Relaxed structures from a DFT study of these cases:
- a Si dangling bond (backed by three O) with added Cl near the interface of SiO2 on Si(001) (model 2)
- a Si dangling bond (backed by three O) near the interface of SiO2 on Si(001) (model 2)

They can include metastable forms and reference structures, such as a clean host or a free molecule. Learned potentials proposed many of the starting structures, and made any amorphous part.

A periodic cell (ClH5O84Si167), relaxed in r2SCAN:
257
Lattice="12.1738 0 0 0 12.1738 0 0.0833 -0.0539 29.9199" pbc="T T T"
H 12.144 8.18 0.077
Si 9.077 6.939 0.209
Si 7.03 10.741 0.577
Si 4.122 5.239 0.676
O 7.863 7.924 0.672
Si 0.951 0.413 0.837
O 8.621 5.564 0.933
H 3.542 1.228 1.138
Si 10.079 3.003 1.143
O 3.882 6.793 1.057
Si 11.174 7.749 1.097
O 2.056 11.419 1.15
Si 4.927 1.76 1.233
Si 0.04 4.086 1.247
Si 10.921 11.647 1.274
O 3.003 9.096 1.887
Si 7.331 8.829 1.954
Si 6.158 0.055 2.234
Si 8.745 4.594 2.249
Si 1.15 2.328 2.323
Si 4.751 3.757 2.382
Si 3.555 7.644 2.413
Si 9.937 1.14 2.517
Si 12.068 6.066 2.473
Si 11.005 9.651 2.469
Si 2.526 10.558 2.459
Si 6.751 4.271 3.544
Si 5.6 7.992 3.511
Si 9.046 9.182 3.628
Si 4.363 11.493 3.624
Si 7.94 0.657 3.655
Si 2.975 3.001 3.694
Si 1.811 6.673 3.706
Si 10.288 5.46 3.831
Si 0.649 10.216 3.83
Si 11.666 1.806 3.899
Si 6.14 6.122 4.902
Si 3.691 1.158 4.985
Si 7.321 2.477 4.999
Si 4.952 9.708 5.018
Si 8.504 10.985 5.025
Si 2.404 4.837 5.056
Si 9.653 7.348 5.052
Si 0.066 12.095 5.14
Si 10.984 3.654 5.167
Si 1.236 8.425 5.17
Si 4.303 5.476 6.311
Si 1.909 0.556 6.424
Si 5.501 1.825 6.355
Si 9.124 3.031 6.431
Si 7.868 6.7 6.405
Si 11.516 7.883 6.434
Si 3.117 9.089 6.403
Si 6.716 10.352 6.407
Si 10.348 11.532 6.407
Si 0.63 4.268 6.489
Si 6.111 0.006 7.738
Si 4.893 3.655 7.717
Si 3.693 7.269 7.744
Si 9.752 1.187 7.761
Si 1.262 2.393 7.77
Si 8.51 4.871 7.765
Si 12.154 6.086 7.818
Si 7.291 8.525 7.768
Si 10.951 9.722 7.781
Si 2.5 10.913 7.775
Si 7.936 0.577 9.109
Si 11.596 1.774 9.115
Si 3.079 3.031 9.111
Si 6.699 4.245 9.124
Si 10.328 5.458 9.15
Si 1.847 6.712 9.115
Si 5.478 7.912 9.129
Si 9.121 9.112 9.122
Si 0.635 10.328 9.109
Si 4.31 11.565 9.118
Si 2.454 4.871 10.444
Si 3.683 1.197 10.484
Si 7.303 2.384 10.459
Si 10.952 3.597 10.455
Si 6.109 6.096 10.472
Si 9.737 7.311 10.487
Si 1.238 8.531 10.498
Si 4.887 9.751 10.487
Si 8.54 10.937 10.485
Si 0.033 12.128 10.502
Si 9.129 2.957 11.808
Si 0.61 4.256 11.769
Si 4.282 5.477 11.806
Si 7.92 6.724 11.847
Si 11.558 7.935 11.843
Si 6.712 10.361 11.839
Si 1.873 0.558 11.859
Si 5.5 1.785 11.857
Si 3.057 9.18 11.853
Si 10.377 11.494 11.861
Si 1.263 2.444 13.101
Si 8.51 4.82 13.087
Si 12.136 6.07 13.12
Si 3.688 7.327 13.127
Si 9.725 1.126 13.195
Si 4.922 3.653 13.159
Si 7.361 8.591 13.216
Si 10.992 9.712 13.312
Si 2.443 10.935 13.332
Si 6.05 12.123 13.254
Si 11.623 1.789 14.409
Si 10.284 5.428 14.45
Si 1.805 6.742 14.378
Si 3.087 3.043 14.46
Si 6.752 4.259 14.524
Si 5.518 7.94 14.489
Si 7.887 0.513 14.589
Si 9.151 9.153 14.696
Si 4.276 11.495 14.729
Si 0.616 10.331 14.75
Si 10.996 3.59 15.732
Si 2.565 4.978 15.666
Si 7.42 2.438 15.85
Si 6.357 6.194 15.809
Si 3.664 1.291 15.912
Si 9.41 7.103 15.869
Si 12.184 0.142 15.97
Si 1.153 8.342 15.988
Si 4.846 9.546 16.081
Si 8.503 10.973 16.14
O 7.874 6.646 16.427
Si 0.636 4.456 16.907
Si 4.228 6.028 17.025
Si 5.549 1.992 17.15
Si 11.485 7.253 17.145
Si 10.142 0.28 17.187
Si 9.389 2.622 17.16
Si 1.819 0.895 17.321
Si 3.21 8.214 17.296
Si 6.736 9.913 17.485
O 12.144 5.816 17.563
O 5.316 3.33 18.047
O 5.919 0.819 18.196
H 2.214 11.937 18.2
Si 1.466 2.98 18.479
O 9.22 3.445 18.603
O 11.319 7.957 18.592
Si 4.266 4.387 18.683
O 3.014 8.525 18.905
Si 6.009 11.566 18.924
O 2.891 3.585 19.019
O 10.028 10.157 19.094
Si 10.62 11.647 19.302
Si 7.242 8.403 19.36
O 6.262 7.097 19.512
O 8.809 7.917 19.481
Si 10.256 8.643 19.57
O 0.453 2.927 19.745
O 4.6 11.322 19.686
O 12.169 11.671 19.82
O 7.216 11.663 20.008
O 4.879 4.905 20.086
Si 8.936 3.246 20.192
O 7.922 1.99 20.322
O 9.755 0.128 20.509
Si 2.944 8.314 20.514
H 6.95 9.232 20.551
Si 5.377 6.33 20.657
Si 8.207 0.477 20.769
O 2.394 0.014 20.855
O 10.314 2.897 20.956
O 8.233 4.486 20.963
O 4.063 7.23 20.993
O 1.438 7.917 20.953
O 10.975 8.697 21.006
Si 3.71 11.239 21.028
Si 11.906 2.755 21.173
O 3.265 9.709 21.247
Si 0.803 12.1 21.176
O 0.197 1.315 21.736
Si 12.196 7.925 21.743
O 11.705 6.389 21.813
O 6.295 5.95 21.946
O 0.151 3.863 22.253
Si 7.345 4.756 22.312
O 0.64 10.986 22.309
O 4.611 11.662 22.291
Cl 7.893 0.222 22.726
O 6.636 3.366 22.78
Si 12.011 5.283 22.937
O 0.121 8.64 23.203
O 8.254 5.219 23.576
Si 12.223 10.218 23.588
O 1.137 5.787 23.731
Si 4.64 -0.015 23.826
O 4.988 1.553 23.792
O 10.715 10.763 23.836
O 10.815 5.264 24.003
Si 6.116 2.639 24.14
O 3.173 11.89 24.457
Si 9.425 4.767 24.609
O 9.541 3.152 24.719
O 5.739 11.408 24.732
O 0.98 10.497 24.891
O 8.237 10.552 24.922
O 7.287 1.925 25.016
O 5.573 6.366 24.978
O 6.286 8.877 24.992
O 5.431 3.767 25.053
O 3.198 5.242 25.058
Si 9.741 11.088 25.092
Si 1.613 5.404 25.212
O 9.628 0.525 25.311
Si 6.732 10.362 25.437
Si 8.836 1.929 25.506
Si 4.709 5.109 25.516
Si 2.4 10.966 25.525
O 0.942 3.971 25.623
Si 6.033 7.594 25.918
O 3.31 9.689 25.931
O 9.206 5.44 26.07
O 1.23 6.614 26.223
O 10.385 10.19 26.267
O 2.906 2.464 26.529
O 7.382 7.228 26.728
O 0.45 1.542 26.843
Si 1.37 2.902 26.773
O 2.16 11.753 26.914
O 4.865 7.899 26.995
O 8.866 2.283 27.078
O 4.724 5.148 27.134
O 6.664 10.482 27.067
H 3.614 2.615 27.165
Si 8.282 6.005 27.274
Si 3.728 8.982 27.337
Si 1.086 7.411 27.627
O 12.025 8.493 27.558
Si 11.156 9.872 27.631
Si 0.918 0.23 27.708
O 7.306 4.794 27.757
O 12.04 11.199 27.939
O 2.428 8.262 27.968
O 5.434 2.898 28.08
O 1.159 3.678 28.159
Si 5.773 4.491 28.155
O 5.507 0.276 28.302
O 4.393 10.044 28.379
Si 5.816 10.846 28.423
O 9.284 0.149 28.518
O 9.156 6.573 28.522
Si 8.904 1.725 28.573
O 0.919 6.255 28.766
O 10.006 9.783 28.797
Si 5.874 1.668 29.054
O 1.3 0.767 29.193
O 7.468 1.827 29.303
Si 1.321 4.764 29.321
O 9.903 2.63 29.459
O 5.505 5.104 29.619
Si 9.391 11.094 29.61
O 2.892 4.704 29.772
